[DFT (PBEsol)] PdPt5Sn8 in P2/m: D_calc = 11.49 g/cm^3, average distance from each atom to its closest neighbor = 2.702 Å, cell parameter a = 7.420 Å, lattice constant b = 4.277 Å, c-axis lattice parameter = 9.570 Å, conventional-cell β = 104.9 degrees
[DFT (r2SCAN)] VTiO4 in P212121, #19: D_calc = 4.305 g/cm^3, average distance from each atom to its closest neighbor = 1.825 Å, cell parameter a = 5.125 Å, lattice constant b = 5.380 Å, c-axis lattice parameter = 9.111 Å, average distance d_avg from Ti to the 6 nearest atoms = 1.963 Å
[DFT (r2SCAN)] MoVNbSi in Ama2, #40: D_calc = 7.603 g/cm^3, average distance from each atom to its closest neighbor = 2.502 Å, cell parameter a = 4.950 Å, lattice constant b = 6.879 Å, c-axis lattice parameter = 6.873 Å, average distance d_avg from V to the 14 nearest atoms = 2.840 Å
[DFT (r2SCAN)] V3Cr3W2 in C2: D_calc = 10.66 g/cm^3, average distance from each atom to its closest neighbor = 2.543 Å, cell parameter a = 5.161 Å, lattice constant b = 8.401 Å, c-axis lattice parameter = 5.152 Å, conventional-cell β = 109.4 degrees
[DFT (r2SCAN)] RuOs3Ti2Si2 in Pn-3m, #224: D_calc = 12.67 g/cm^3, average distance from each atom to its closest neighbor = 2.598 Å, cell parameter a = 5.999 Å, average distance d_avg from Ru to the 8 nearest atoms = 2.598 Å, average distance d_avg from Os to the 8 nearest atoms = 2.598 Å
[DFT (r2SCAN)] Ni4Pt8V3Ta in I222, #23: D_calc = 15.99 g/cm^3, average distance from each atom to its closest neighbor = 2.644 Å, cell parameter a = 5.311 Å, lattice constant b = 7.842 Å, c-axis lattice parameter = 10.62 Å, average distance d_avg from Ta to the 12 nearest atoms = 2.709 Å
[hybrid DFT (HSE06)] Ag4In4Te3Se5 in P1: D_calc = 5.689 g/cm^3, average distance from each atom to its closest neighbor = 2.661 Å, cell parameter a = 7.256 Å, lattice constant b = 7.544 Å, c-axis lattice parameter = 8.897 Å, average distance d_avg from Se to the 4 nearest atoms = 2.656 Å
[DFT (r2SCAN)] In2Al2Cu2Ag in Amm2, #38: D_calc = 7.114 g/cm^3, average distance from each atom to its closest neighbor = 2.690 Å, cell parameter a = 4.114 Å, lattice constant b = 4.146 Å, c-axis lattice parameter = 28.38 Å, average distance d_avg from Al to the 12 nearest atoms = 2.989 Å
[DFT (r2SCAN)] Ga2Co4CaSrB2 in C2, #5: D_calc = 5.825 g/cm^3, average distance from each atom to its closest neighbor = 2.247 Å, cell parameter a = 5.824 Å, lattice constant b = 9.335 Å, c-axis lattice parameter = 6.212 Å, conventional-cell β = 117.7 degrees
[DFT (r2SCAN)] WZrN2 in P-6, #174: D_calc = 10.69 g/cm^3, average distance from each atom to its closest neighbor = 2.102 Å, cell parameter a = 5.273 Å, c-axis lattice parameter = 5.863 Å, average distance d_avg from Zr to the 3 nearest atoms = 2.195 Å
[hybrid DFT (HSE06)] Cu2K2SiC3 in I4mm, #107: D_calc = 2.098 g/cm^3, average distance from each atom to its closest neighbor = 1.978 Å, cell parameter a = 6.319 Å, c-axis lattice parameter = 10.68 Å, avg. NN distance (C) = 1.380 Å, avg. NN distance (Si) = 1.655 Å
[DFT (r2SCAN)] In5AlN3As3 in P31m: D_calc = 5.893 g/cm^3, average distance from each atom to its closest neighbor = 2.233 Å, cell parameter a = 6.576 Å, c-axis lattice parameter = 6.531 Å, avg. NN distance (In) = 2.258 Å